Ta$_{2}$NbCN$_{2}$(11$\bar{2}$0) slab (space group #156), 4.4 Å thick film
functional: r2SCAN+SOC
remark: doubtful: it includes the strain energy of another functional's geometry
surface energy: 3.18 J/m2

Sn$_{3}$PtS$_{4}$Se$_{4}$ (space group #156), substitutional Al impurity at the Sn site (Al$_{Sn}$) (site 1 of 3), substitution level 1/9
functional: rVV10
substitution energy: -0.80 eV

CaRu2As2 (space group I4/mmm), Sn substituting for As, 1 in 10
functional: r2SCAN meta-GGA
length of lattice vector a: 4.214 Å
c: 10.43 Å
average distance from the impurity site to the 5 nearest atoms: 2.615 Å
lattice volume change on a per-atom basis: 1.972 %

Mg$_{2}$NiSO$_{3}$ (space group #38)
functional: r2SCAN meta-GGA
volume: 11.1 Å³ per atom

SnGe$_{2}$(100) slab (space group #74), slab thickness 8.4 Å, H-passivated
functional: DFT (PBEsol)
electron affinity χ: 3.76 eV

ZrInAl$_{2}$ (space group #119)
functional: PET-MAD-S 1.6 (machine-learned potential)
polycrystalline shear modulus in the Voigt-Reuss-Hill approximation: 73.09 GPa
VRH Young's modulus: 173.6 GPa
elastic constant C$_{11}$: 176.8 GPa
elastic constant C$_{12}$: 72.12 GPa
elastic constant C$_{13}$: 42.01 GPa
elastic constant C$_{33}$: 171.3 GPa

Ba$_{3}$Au$_{8}$Sn$_{3}$ (space group #2), substitutional Al impurity at the Sn site (Al$_{Sn}$) (5-fold site), substitution level 1/6
functional: r2SCAN meta-GGA
substitution energy: -0.23 eV

Bi$_{5}$SbS$_{2}$Te$_{7}$ (space group #8), freestanding sheet, 1L
functional: r2SCAN+rVV10
remark: doubtful: it includes the strain energy of another functional's geometry
formation energy from the elements: -0.21 eV per atom